Simulation summary

- ordered Sr0.5Ca0.5Te (P4/mmm), at T = 300 K: r2SCAN+rVV10 lattice thermal conductivity (a) 7.7 W/(m K), lattice thermal conductivity (b) 7.7 W/(m K), lattice thermal conductivity (c) 7.4 W/(m K)
- YWN3 (P21/m), at T = 300 K: r²SCAN lattice thermal conductivity 9.2 W/(m K), isotopically pure lattice thermal conductivity 9.2 W/(m K), lattice thermal conductivity in 100 nm grains 5.8 W/(m K), lattice thermal diffusivity 4.7 mm²/s, isochoric heat capacity 1.94 MJ/(m³ K), heat capacity weighted anharmonic linewidth percent of frequency 2.0
- Ca5In2Sb6 (Pbam), at 300 K: r2SCAN+rVV10 lattice thermal conductivity 1.4 W/(m K), isotopically pure lattice thermal conductivity 1.4 W/(m K), lattice thermal conductivity in 100 nm grains 1.1 W/(m K), lattice thermal diffusivity 1.0 mm²/s, isochoric heat capacity 1.33 MJ/(m³ K), heat capacity weighted anharmonic linewidth percent of frequency 2.1; vs lab value: thermal conductivity 1.4 W/(m K) (300 K)
- Nb3Cr3C (Fd-3m), at 600 K: r²SCAN (remark: metallic, and in good metals electrons carry most of the heat; the lattice part leaves out scattering by electrons, so may be too high) lattice thermal conductivity 7.7 W/(m K), isotopically pure lattice thermal conductivity 8.1 W/(m K), lattice thermal conductivity in 100 nm grains 5.1 W/(m K), lattice thermal diffusivity 2.6 mm²/s, isochoric heat capacity 2.92 MJ/(m³ K), heat capacity weighted anharmonic linewidth percent of frequency 0.46